DFT results

Be4S3O (No. 215)
functional: DFT (LDA)
remark: doubtful: it includes the strain energy of another functional's geometry
energy of mixing from BeS and BeO in the F-43m structure: 175.5 meV/atom